Simulation summary

In5As4Sb in I-4m2; GFN1-xTB (tight binding) (remark: without LO-TO splitting); top zone-centre optical mode 233 cm-1
Cs₂HgTe in Fm-3m, #225; PBEsol (remark: without LO-TO splitting); top zone-centre optical mode 74 cm-1
CoCu₂SiSe₄ in I-42m, #121; PBEsol (remark: not the ground state; without LO-TO splitting); top zone-centre optical mode 363 cm-1
InAl₃N₃As in Pm, #6, external pressure of 8 GPa; PBEsol (remark: without LO-TO splitting); top zone-centre optical mode 746 cm-1
YScIn2N4 in R-3m; PBEsol (remark: without LO-TO splitting); top zone-centre optical mode 579 cm-1
MgZrIrIn in F-43m, #216, -1.5% equibiaxial strain in (001); r2SCAN (remark: without LO-TO splitting); top zone-centre optical mode 300 cm-1
MgScTiCSn in Pmmm, #47, ε = +2.25% along [010], all other strain components zero; HSE03 (remark: without LO-TO splitting); top zone-centre optical mode 583 cm-1
Pd5Ge in C2/m; r2SCAN (remark: without LO-TO splitting); top zone-centre optical mode 239 cm-1
Pt₃TeSSe₄ in P3m1, #156, +2% equibiaxial strain in (0001); r2SCAN+D3(BJ) (remark: without LO-TO splitting); top zone-centre optical mode 288 cm-1
rock-salt TiC in Fm-3m, +0.75% uniaxial strain along [001]; HSE06 (remark: without LO-TO splitting); top zone-centre optical mode 532 cm-1
Ti₅NbCN₅ in P3m1, #156; SevenNet-0 (machine-learned potential) (remark: without LO-TO splitting); top zone-centre optical mode 632 cm-1
AgAuIn₂ in P-3m1, #164; HSE06 (remark: without LO-TO splitting); top zone-centre optical mode 150 cm-1